DFT results

a-InGaZnO₄ cooled at a rate of 3 × 10¹² K/s, In atom (bonded to 6 O; 3.70 Å from the defect) at an O vacancy (charge +2; the missing O was bonded to 2 Ga and 1 Zn; nearest metals Ga at 1.9 Å, Ga at 2.0 Å, Zn at 2.7 Å, Zn at 2.8 Å and Zn at 3.2 Å)
functional: HSE06 on r2SCAN geometries
remark: such values missed their lab check, which had only other elements; a learned potential made the glass
nuclear quadrupole interaction constant C_Q(¹¹⁵In): 188 MHz

amorphous In-Ga-O with In:Ga = 1:1, In atom (bonded to 4 O; 3.64 Å from the defect) at an O vacancy holding one H (charge -1; as H on metal; the missing O was bonded to 3 In; nearest metals In at 1.6 Å, In at 2.1 Å, Ga at 3.1 Å, In at 3.5 Å and In at 3.6 Å)
functional: r2SCAN
remark: such values missed their lab check, which had only other elements; a learned potential made the glass; it may ionize in a larger cell; metals trap two of the electrons, and in HSE06 such forms are almost never as stable as charge +1
nuclear quadrupole interaction constant C_Q(¹¹⁵In): -312 MHz
quadrupolar asymmetry parameter ηQ: 0.89

amorphous indium gallium zinc oxide with an atomic ratio of In:Ga:Zn = 5:1:3, In atom (bonded to 5 O at 2.06 to 2.31 Å), defect-free, melt-quenched sample 3
functional: LAK on r2SCAN geometries
remark: such values missed their lab check, which had only other elements; a learned potential made the glass
nuclear quadrupole interaction constant C_Q(¹¹⁵In): 327 MHz

amorphous In-Ga-Zn oxide (In:Ga:Zn = 1:1:2), In atom (bonded to 5 O; 3.67 Å from the defect) at interstitial H (charge -1; as H on metal; nearest metals Zn at 1.5 Å, In at 2.0 Å, In at 3.3 Å, Zn at 3.6 Å and In at 3.7 Å)
functional: LAK on r2SCAN geometries
remark: such values missed their lab check, which had only other elements; a learned potential made the glass; usually not the lowest form at this charge; includes a lasting rearrangement of the glass
nuclear quadrupole interaction constant C_Q(¹¹⁵In): -125 MHz

amorphous indium gallium zinc oxide with an atomic ratio of In:Ga:Zn = 2:1:1, In atom (with a share of the trapped electrons; neighbours O at 2.16, 2.18, 2.22 and 2.26 Å; nearest metal In at 2.80 Å; 3.87 Å from the defect) at interstitial H (charge -1; as a hydroxyl; nearest metals In at 2.6 Å, In at 2.7 Å, Zn at 2.8 Å, Ga at 2.8 Å and Zn at 3.2 Å)
functional: HSE06 on r2SCAN geometries
remark: such values missed their lab check, which had only other elements; a learned potential made the glass; it may ionize in a larger cell; metals trap two of the electrons, and in HSE06 such forms are almost never as stable as charge +1
nuclear quadrupole interaction constant C_Q(¹¹⁵In): -308 MHz
quadrupolar asymmetry parameter ηQ: 0.79

amorphous indium gallium zinc oxide with an atomic ratio of In:Ga:Zn = 10:1:1, In atom (bonded to 6 O; 3.17 Å from the defect) at interstitial H (charge -1; as H on metal; nearest metals In at 1.8 Å, In at 1.8 Å, In at 3.2 Å, In at 3.3 Å and In at 3.5 Å)
functional: LAK on r2SCAN geometries
remark: such values missed their lab check, which had only other elements; a learned potential made the glass; usually not the lowest form at this charge; includes a lasting rearrangement of the glass; the sign means little, as η is near 1
nuclear quadrupole interaction constant C_Q(¹¹⁵In): -112 MHz

amorphous indium gallium zinc oxide with an atomic ratio of In:Ga:Zn = 3:2:1, In atom (bonded to 6 O; 3.80 Å from the defect) at an O vacancy holding one H (charge -1; as H on metal; the missing O was bonded to 3 In and 1 Ga; nearest metals Ga at 1.6 Å, In at 1.7 Å, In at 2.3 Å, In at 2.5 Å and Ga at 3.7 Å)
functional: r2SCAN
remark: such values missed their lab check, which had only other elements; a learned potential made the glass; it may ionize in a larger cell; metals trap two of the electrons, and in HSE06 such forms are almost never as stable as charge +1
nuclear quadrupole interaction constant C_Q(¹¹⁵In): 124 MHz
quadrupolar asymmetry parameter ηQ: 0.27

amorphous indium gallium zinc oxide with an atomic ratio of In:Ga:Zn = 1:3:2, In atom (bonded to 5 O; 1.98 Å from the defect) at an O vacancy (charge +2; the missing O was bonded to 2 In and 2 Zn; nearest metals In at 2.0 Å, In at 2.2 Å, Zn at 2.7 Å, Zn at 3.2 Å and Zn at 3.7 Å)
functional: LAK on r2SCAN geometries
remark: such values missed their lab check, which had only other elements; a learned potential made the glass
nuclear quadrupole interaction constant C_Q(¹¹⁵In): -153 MHz

amorphous indium gallium zinc oxide with an atomic ratio of In:Ga:Zn = 5:1:6, In atom (bonded to 4 O; 3.88 Å from the defect) at an O vacancy holding one H (charge +1; as H on metal; the missing O was bonded to 1 In, 1 Ga and 1 Zn; nearest metals Ga at 1.8 Å, Zn at 2.0 Å, In at 2.5 Å, Zn at 3.3 Å and In at 3.8 Å)
functional: LAK on r2SCAN geometries
remark: such values missed their lab check, which had only other elements; a learned potential made the glass
nuclear quadrupole interaction constant C_Q(¹¹⁵In): 271 MHz

amorphous In₂O₃ (a-In₂O₃), In atom (bonded to 4 O; to 5 O without the defect; 2.33 Å from the defect) at an O vacancy (charge 0; the missing O was bonded to 3 In; nearest metals In at 1.7 Å, In at 2.1 Å, In at 2.3 Å, In at 3.3 Å and In at 4.0 Å)
functional: LAK on r2SCAN geometries
remark: such values missed their lab check, which had only other elements; a learned potential made the glass; the structure isn't a minimum in HSE06; it may ionize in a larger cell
nuclear quadrupole interaction constant C_Q(¹¹⁵In): 229 MHz

amorphous In-Ga-Zn oxide (In:Ga:Zn = 2:1:2), In atom (bonded to 6 O; to 5 O without the defect; 3.02 Å from the defect) at an O vacancy (charge +2; the missing O was bonded to 3 In; nearest metals In at 2.2 Å, In at 2.9 Å, In at 3.0 Å, Zn at 3.1 Å and Ga at 3.6 Å)
functional: LAK on r2SCAN geometries
remark: such values missed their lab check, which had only other elements; a learned potential made the glass
nuclear quadrupole interaction constant C_Q(¹¹⁵In): -306 MHz

amorphous In-Zn-O with In:Zn = 1:5, In atom (bonded to 5 O; 3.38 Å from the defect) at interstitial H (charge -1; as a hydroxyl; nearest metals Zn at 2.4 Å, Zn at 2.4 Å, Zn at 2.6 Å, Zn at 2.8 Å and Zn at 2.9 Å)
functional: LAK on r2SCAN geometries
remark: such values missed their lab check, which had only other elements; a learned potential made the glass; it may ionize in a larger cell; metals trap two of the electrons, and in HSE06 such forms are almost never as stable as charge +1; includes a lasting rearrangement of the glass; the sign means little, as η is near 1
nuclear quadrupole interaction constant C_Q(¹¹⁵In): 246 MHz

amorphous indium gallium zinc oxide with an atomic ratio of In:Ga:Zn = 4:2:3, In atom (bonded to 5 O at 2.04 to 2.20 Å), defect-free, melt-quenched sample 3
functional: r2SCAN with semicore states
remark: such values missed their lab check, which had only other elements; a learned potential made the glass
nuclear quadrupole interaction constant C_Q(¹¹⁵In): -226 MHz

amorphous indium gallium zinc oxide with an atomic ratio of In:Ga:Zn = 3:1:2, In atom (bonded to 5 O; 3.99 Å from the defect) at interstitial H (charge -1; as a hydroxyl; nearest metals In at 2.7 Å, In at 2.8 Å, In at 2.8 Å, Ga at 2.9 Å and Zn at 3.3 Å)
functional: HSE06 on r2SCAN geometries
remark: such values missed their lab check, which had only other elements; a learned potential made the glass; it may ionize in a larger cell; metals trap two of the electrons, and in HSE06 such forms are almost never as stable as charge +1
nuclear quadrupole interaction constant C_Q(¹¹⁵In): 307 MHz

amorphous In-Ga-Zn oxide (In:Ga:Zn = 1:1:4), In atom (bonded to 6 O; 3.76 Å from the defect) at interstitial H (charge -1; as a hydroxyl; nearest metals In at 2.5 Å, Zn at 2.7 Å, Zn at 2.7 Å, Zn at 2.7 Å and Zn at 2.7 Å)
functional: r2SCAN
remark: such values missed their lab check, which had only other elements; a learned potential made the glass; metals trap two of the electrons, and in HSE06 such forms are almost never as stable as charge +1; includes a lasting rearrangement of the glass
nuclear quadrupole interaction constant C_Q(¹¹⁵In): 106 MHz
quadrupolar asymmetry parameter ηQ: 0.64

amorphous In-Ga-Zn oxide (In:Ga:Zn = 4:1:1), In atom (bonded to 4 O; to 5 O without the defect; 3.38 Å from the defect) at an O vacancy (charge +2; the missing O was bonded to 4 In; nearest metals In at 2.2 Å, In at 2.2 Å, In at 2.7 Å, In at 3.4 Å and In at 3.7 Å)
functional: HSE06 on r2SCAN geometries
remark: such values missed their lab check, which had only other elements; a learned potential made the glass; includes a lasting rearrangement of the glass; the sign means little, as η is near 1
nuclear quadrupole interaction constant C_Q(¹¹⁵In): -255 MHz